First-principles data

GGA-PBEsol predicts that the (111) fcc neptunium dihydride surface (5.9 Å slab) (remark: not the ground state) has a distance between the film's outermost nuclei of 4.708 Å and a shortest distance between two atoms of 2.162 Å.
r²SCAN gives the (100) H1 Na1 Sb2 Sr3 surface (Immm) (7.1 Å slab) a distance between the film's outermost nuclei of 5.940 Å and a shortest distance between two atoms of 2.320 Å.
HSE gives the (101) surface of CsHS (I4/m) (18.0 Å film) a distance between the film's outermost nuclei of 15.60 Å and a shortest distance between two atoms of 1.345 Å.
r²SCAN predicts that the (100) H2 Pd1 Zr2 surface (I4/mmm) (9.5 Å slab) has a distance between the film's outermost nuclei of 8.261 Å and a shortest distance between two atoms of 1.976 Å.
r²SCAN gives the (110) CsCl-type caesium hydride surface (7.9 Å slab) a distance between the film's outermost nuclei of 5.364 Å and a shortest distance between two atoms of 3.209 Å.
GGA-PBEsol predicts that the (100) surface of Y4CoAg (C2/c) (8.1 Å film) (remark: doubtful: the cells may differ in a second way, such as a distortion that only some of them made, so their differences needn't come from the stated change) has a distance between the film's outermost nuclei of 6.387 Å.
HSE predicts that the (11-20) H1 La1 O1 surface (R-3m) (6.0 Å slab) has a distance between the film's outermost nuclei of 4.148 Å and a shortest distance between two atoms of 2.270 Å.
r²SCAN gives the (110) Ca3 In4 Mg1 surface (P4/mmm) (13.1 Å slab) (remark: doubtful: the cell's symmetry or starting geometry may have kept it from a lower structure) a distance between the film's outermost nuclei of 11.31 Å.
r²SCAN gives the (110) surface of PdCu4Zn5 (P4/mmm) (8.3 Å film) (remark: doubtful: the cells may differ in a second way, such as a distortion that only some of them made, so their differences needn't come from the stated change) a distance between the film's outermost nuclei of 6.921 Å.
GGA-PBEsol gives the (110) surface of SrLaCoH6 (F-43m) (10.3 Å film) a distance between the film's outermost nuclei of 9.637 Å and a shortest distance between two atoms of 1.590 Å.
HSE predicts that the (110) surface of BaMgH4 (Cmcm) (3.9 Å film) has a distance between the film's outermost nuclei of 2.400 Å and a shortest distance between two atoms of 1.874 Å.
r²SCAN gives the (010) H1 K1 Sn1 surface (P21/m) (13.7 Å slab) a distance between the film's outermost nuclei of 11.49 Å and a shortest distance between two atoms of 1.802 Å.
r²SCAN predicts that the (100) Pb2 S3 Sn2 Te1 surface (P-1) (20.7 Å slab) has a distance between the film's outermost nuclei of 20.56 Å and a shortest distance between two atoms of 2.660 Å.
r²SCAN gives the (110) surface of Ba2GaSn6 (Fm-3m) (10.8 Å film) (remark: doubtful: the cell's symmetry or starting geometry may have kept it from a lower structure) a distance between the film's outermost nuclei of 10.33 Å.
HSE gives the (010) H4 Mg1 Sr1 surface (Cmc21) (6.6 Å slab) a distance between the film's outermost nuclei of 5.268 Å and a shortest distance between two atoms of 1.853 Å.
HSE gives the (010) surface of K2CdSbH (P21/m) (4.8 Å film) a distance between the film's outermost nuclei of 3.609 Å and a shortest distance between two atoms of 1.846 Å.